Compound & Symmetry & System & Method & Remark & Substitution energy [eV] \\
\hline
Rh5Al & Cmmm & indium-for-aluminum substitution (InAl), 1/6 substitution & PET-MAD-S 1.6 (machine-learned potential) & - & 1.39 \\
La5PdCu2 & Fmmm & zinc-for-palladium substitution (ZnPd), 1/4 substitution & PET-OMAD-S (machine-learned potential) & - & 1.07 \\
ZrAg5 & C2/m & lithium-for-silver substitution (LiAg) (next to 12 Ag), 1/30 substitution & PET-OMAD-S (machine-learned potential) & - & -0.65 \\
Nb2Si3C5 & P3m1 & germanium-for-carbon substitution (GeC) (site 3 of 5), 1/20 substitution & rev-vdW-DF2 & doubtful: it includes the strain energy of another functional's geometry & 2.83 \\
SrTiPt2Al & I-4m2 & germanium-for-aluminum substitution (GeAl), 1/5 substitution & OFR2 & doubtful: it includes the strain energy of another functional's geometry & 0.43 \\
Y7Au2Te2 & Imm2 & silver-for-gold substitution (AgAu), 1/6 substitution & r2SCAN & - & 1.51 \\
B11 TiAu & - & sodium-for-titanium substitution (NaTi), 1/16 substitution & r2SCAN & - & 2.50 \\
Ag5Cu3 & Pmm2 & indium-for-silver substitution (InAg) (next to 7 Ag and 6 Cu), 1/20 substitution & HSE06 & - & -0.37 \\
MgBi2O6 & P4_2/mnm & silver-for-bismuth substitution (AgBi), 1/8 substitution & r2SCAN & - & 5.36 \\
Pt2CuAl & P4/mmm & scandium-for-platinum substitution (ScPt), 1/16 substitution & r2SCAN & - & 0.42 \\
ordered Cd0.5Hg0.25Zn0.25S & P-4m2 & nitrogen-for-sulfur substitution (NS) (next to 2 Cd and 2 Hg), 1/16 substitution & HSE06 & doubtful: it includes the strain energy of another functional's geometry & 4.42 \\
B20 RuSi & - & sulfur-for-ruthenium substitution (SRu), 1/16 substitution & PBEsol & - & 3.07 \\